Calculated properties

NbWMo2Si8 (P4/mmm) by rev-vdW-DF2 -> energy of formation -0.4 eV/atom
strontium thioaluminate (I422) by r²SCAN+D3(BJ)-ATM -> energy of formation -1.7 eV/atom
Sr2PdCu (R3m) by WC -> energy of formation -0.3 eV/atom
Cs₃AsS₃ (R3m) by PET-MAD-S 1.6+D3(BJ) (machine-learned potential) -> energy of formation -1.2 eV/atom